First-principles data

MgTiAu<sub>4</sub>, film with its surfaces parallel to the (010) planes, ~9 Å thick ({001} of the parent tetragonal lattice), outermost Au replaced by Ag | DFT-PBEsol | average distance from each atom to its closest neighbor 2.757 Å | thickness excluding van der Waals radii 7.336 Å | substituent–host nearest-neighbor distance in the film 2.806 Å